Relaxed structures from a DFT study of the reaction RhCl(CO)2* + B* → Rh(CO)2* + BCl* on Rh(211) precovered with 10.3 B per nm²

They can include metastable forms and reference structures, such as a clean host or a free molecule. Learned potentials proposed many of the starting structures, and made any amorphous part.

A slab (B11Rh72), relaxed in rev-vdW-DF2 with the first 36 atoms held:
83
Lattice="10.4379 0 0 -2.0876 10.227 0 0 0 25" pbc="T T F"
Rh 9.394 0.852 6
Rh 7.307 2.557 6
Rh 5.219 4.261 6
Rh 3.131 5.966 6
Rh 1.044 7.67 6
Rh -1.044 9.375 6
Rh 3.479 0 6.778
Rh 1.392 1.704 6.778
Rh -0.696 3.409 6.778
Rh 7.654 5.114 6.778
Rh 5.567 6.818 6.778
Rh 3.479 8.523 6.778
Rh 5.915 0.852 7.556
Rh 3.827 2.557 7.556
Rh 1.74 4.261 7.556
Rh -0.348 5.966 7.556
Rh 8.002 7.67 7.556
Rh 5.915 9.375 7.556
Rh 0 0 8.334
Rh 8.35 1.704 8.334
Rh 6.263 3.409 8.334
Rh 4.175 5.114 8.334
Rh 2.088 6.818 8.334
Rh 0 8.523 8.334
Rh 2.436 0.852 9.112
Rh 0.348 2.557 9.112
Rh 8.698 4.261 9.112
Rh 6.611 5.966 9.112
Rh 4.523 7.67 9.112
Rh 2.436 9.375 9.112
Rh 6.959 0 9.89
Rh 4.871 1.704 9.89
Rh 2.783 3.409 9.89
Rh 0.696 5.114 9.89
Rh -1.392 6.818 9.89
Rh 6.959 8.523 9.89
Rh 9.372 0.818 10.643
Rh 5.195 4.249 10.64
Rh 3.118 5.959 10.638
Rh 1.04 7.651 10.626
Rh -1.039 9.367 10.606
Rh 7.279 2.536 10.65
Rh 1.379 1.654 11.391
Rh 9.693 3.336 11.41
Rh 7.607 5.074 11.389
Rh 5.533 6.783 11.393
Rh 3.465 8.519 11.43
Rh 1.383 10.203 11.421
Rh 5.945 0.861 12.23
Rh 3.815 2.484 12.242
Rh 8.018 7.672 12.224
Rh 1.688 4.176 12.261
Rh -0.412 5.876 12.278
Rh 5.917 9.415 12.284
Rh 0.11 0.113 13.042
Rh 0.021 8.559 13.006
Rh 8.42 1.78 13.13
Rh 6.384 3.519 13.086
Rh 4.246 5.207 13.082
Rh 2.144 6.882 13.073
B 6.271 7.381 13.275
B 1.814 1.936 13.388
B -0.342 3.766 13.384
B 7.961 5.662 13.352
Rh 2.403 9.464 13.75
B 4.496 9.896 13.89
Rh 4.43 7.809 14.034
B 4.617 3.465 14.068
B 2.49 5.104 14.078
B 0.403 6.868 14.094
Rh 2.325 0.389 14.606
Rh 6.348 5.854 14.592
B -1.293 9.081 14.59
B 9.346 0.606 14.696
Rh 5.076 1.621 14.688
Rh 0.163 2.241 14.728
B 7.099 2.448 14.735
Rh 8.46 4.066 14.679
Rh 2.739 3.182 14.78
Rh 0.612 4.973 14.824
Rh 8.966 6.883 14.778
Rh 7.075 8.735 14.753
Rh 7.457 0.569 15.442
